r²SCAN ΔSCF on r²SCAN+rVV10 geometries run on (0001) surface of β-Si3N4 with 6.0 F/nm² and 6.0 NH/nm², C atom (bonded to 3 H and Al; one of 3 alike) of intact adsorbed AlMe3, coverage 0.67 per nm² (remark: its lab check passed, but had no case like this; at best metastable, as a reacted form is lower) finished: core-level C 1s binding energy (from the vacuum level of the adsorbate-free surface, calibrated to one measured line) = 288.15 eV
HSE06 run on baddeleyite (ZrO2), Fe at the Zr position, charge -1, 5 unpaired electrons finished: on-site force constant of Fe (softest direction) = 10.3 eV/Å², on-site force constant of Fe (intermediate direction) = 11.8 eV/Å², on-site force constant of Fe (stiffest direction) = 13.1 eV/Å²
r²SCAN+rVV10//rev-vdW-DF2 run on the reaction MoI* → Mo* + I* on Si-terminated Mo3Si(110) precovered with 11.8 Si per nm², 1.35 nm² cell (remark: this method puts whole depositions too far uphill; the surface itself rearranges) finished: reaction energy (each species adsorbed separately) = 0.28 eV
r²SCAN run on GaN, Fe-Si pair (Fe_Ga–Si_Ga), charge 0, C1 symmetry, local vibrational mode: the 8th highest of 8, in a phonon gap finished: share of the mode's kinetic energy (on an N 1.79 Å from the defect's Si, the 3rd highest in share of 3 such) = 0.03, angle of the motion from the c axis (for the defect's Si) = 77 degrees